Calculated properties

- gas-phase reaction HfCl(OiPr)3 → HfCl(OiPr)2 + OiPr: a collision-limit estimate on PBE0-D3(BJ) (remark: not checked against measurements) log10 of an upper bound on the high-pressure rate constant in s⁻¹ at 200 °C -33.8, log10 of an upper bound on the high-pressure rate constant in s⁻¹ at 300 °C -24.4, log10 of an upper bound on the high-pressure rate constant in s⁻¹ at 400 °C -17.8
- gas-phase reaction [Be(OH)2]2 → 2 Be(OH)2: a collision-limit estimate on ωB97M-V//PBE0-D3(BJ) (remark: not checked against measurements) log10 of an upper bound on the high-pressure rate constant in s⁻¹ at 200 °C -4.3, log10 of an upper bound on the high-pressure rate constant in s⁻¹ at 300 °C -0.3, log10 of an upper bound on the high-pressure rate constant in s⁻¹ at 400 °C 2.6
- gas-phase reaction AlMe2(OMe) → AlMe2 + OMe: a collision-limit estimate on ωB97M-V//PBE0-D3(BJ) (remark: not checked against measurements) log10 of an upper bound on the high-pressure rate constant in s⁻¹ at 200 °C -35.9, log10 of an upper bound on the high-pressure rate constant in s⁻¹ at 300 °C -26.5, log10 of an upper bound on the high-pressure rate constant in s⁻¹ at 400 °C -19.8
- the gas-phase reaction AlBr3(CO) → AlBr3 + CO: a collision-limit estimate on ωB97M(2)//PBE0-D3(BJ) (remark: not checked against measurements; at the collision or kT/h limit) log10 of an upper bound on the high-pressure rate constant in s⁻¹ at 300 °C 13.1, log10 of an upper bound on the high-pressure rate constant in s⁻¹ at 400 °C 13.1
- gas-phase reaction Pt(CO)2 → Pt(CO) + CO: a collision-limit estimate on ωB97M-V//PBE0-D3(BJ) (remark: not checked against measurements) log10 of an upper bound on the high-pressure rate constant in s⁻¹ at 200 °C -4.0, log10 of an upper bound on the high-pressure rate constant in s⁻¹ at 300 °C -0.3, log10 of an upper bound on the high-pressure rate constant in s⁻¹ at 400 °C 2.3
- the gas-phase reaction [ZnH(OEt)]2 → 2 ZnH(OEt): a collision-limit estimate on PBE0-D3(BJ) (remark: not checked against measurements) log10 of an upper bound on the high-pressure rate constant in s⁻¹ at 200 °C 1.5, log10 of an upper bound on the high-pressure rate constant in s⁻¹ at 300 °C 4.5, log10 of an upper bound on the high-pressure rate constant in s⁻¹ at 400 °C 6.7
- gas-phase reaction [BeF2]2 → 2 BeF2: a collision-limit estimate on r2SCAN-D4//PBE0-D3(BJ) (remark: not checked against measurements) log10 of an upper bound on the high-pressure rate constant in s⁻¹ at 200 °C -0.4, log10 of an upper bound on the high-pressure rate constant in s⁻¹ at 300 °C 2.6, log10 of an upper bound on the high-pressure rate constant in s⁻¹ at 400 °C 4.7
- the gas-phase reaction Ti(iPr)Cl3 → TiCl3 + iPr: a collision-limit estimate on PBE0-D3(BJ) (remark: not checked against measurements) log10 of an upper bound on the high-pressure rate constant in s⁻¹ at 200 °C -1.4, log10 of an upper bound on the high-pressure rate constant in s⁻¹ at 300 °C 2.2, log10 of an upper bound on the high-pressure rate constant in s⁻¹ at 400 °C 4.7
- the gas-phase reaction Ag(hfac)(N2) → Ag(hfac) + N2, hfac: hexafluoroacetylacetonato: a collision-limit estimate on PBE0-D3(BJ) (remark: not checked against measurements; at the collision or kT/h limit) log10 of an upper bound on the high-pressure rate constant in s⁻¹ at 400 °C 13.1
- gas-phase reaction ZrCl3Br → ZrCl3 + Br: a collision-limit estimate on ωB97M(2)//PBE0-D3(BJ) (remark: not checked against measurements) log10 of an upper bound on the high-pressure rate constant in s⁻¹ at 200 °C -28.3, log10 of an upper bound on the high-pressure rate constant in s⁻¹ at 300 °C -20.5, log10 of an upper bound on the high-pressure rate constant in s⁻¹ at 400 °C -15.0
- gas-phase reaction Ti(C5Me5)F3 → Ti(C5Me5)F2 + F: a collision-limit estimate on ωB97M-V//PBE0-D3(BJ) (remark: not checked against measurements) log10 of an upper bound on the high-pressure rate constant in s⁻¹ at 200 °C -40.4, log10 of an upper bound on the high-pressure rate constant in s⁻¹ at 300 °C -30.3, log10 of an upper bound on the high-pressure rate constant in s⁻¹ at 400 °C -23.3
- gas-phase reaction ScCp2(tBu) → ScCp2 + tBu: a collision-limit estimate on r2SCAN-D4//PBE0-D3(BJ) (remark: not checked against measurements) log10 of an upper bound on the high-pressure rate constant in s⁻¹ at 200 °C 1.1, log10 of an upper bound on the high-pressure rate constant in s⁻¹ at 300 °C 4.5, log10 of an upper bound on the high-pressure rate constant in s⁻¹ at 400 °C 6.9
- gas-phase reaction Mg(CF3)Cl → MgCl + CF3: a collision-limit estimate on CCSD(T)//PBE0-D3(BJ) (remark: not checked against measurements) log10 of an upper bound on the high-pressure rate constant in s⁻¹ at 200 °C -11.9, log10 of an upper bound on the high-pressure rate constant in s⁻¹ at 300 °C -6.8, log10 of an upper bound on the high-pressure rate constant in s⁻¹ at 400 °C -3.1
- the gas-phase reaction TaMeCl4 → TaCl4 + Me: a collision-limit estimate on CCSD(T)//PBE0-D3(BJ) (remark: not checked against measurements) log10 of an upper bound on the high-pressure rate constant in s⁻¹ at 200 °C -6.6, log10 of an upper bound on the high-pressure rate constant in s⁻¹ at 300 °C -2.3, log10 of an upper bound on the high-pressure rate constant in s⁻¹ at 400 °C 0.7
- the gas-phase reaction ZrEt(NMe2)3 → Zr(NMe2)3 + Et: a collision-limit estimate on ωB97M-V//PBE0-D3(BJ) (remark: not checked against measurements) log10 of an upper bound on the high-pressure rate constant in s⁻¹ at 200 °C -12.5, log10 of an upper bound on the high-pressure rate constant in s⁻¹ at 300 °C -6.9, log10 of an upper bound on the high-pressure rate constant in s⁻¹ at 400 °C -3.1
- the gas-phase reaction SnF4(C2H4) → SnF4 + C2H4: a collision-limit estimate on CCSD(T)//PBE0-D3(BJ) (remark: not checked against measurements; a ligand is only loosely held; at the collision or kT/h limit) log10 of an upper bound on the high-pressure rate constant in s⁻¹ at 200 °C 13.0, log10 of an upper bound on the high-pressure rate constant in s⁻¹ at 300 °C 13.1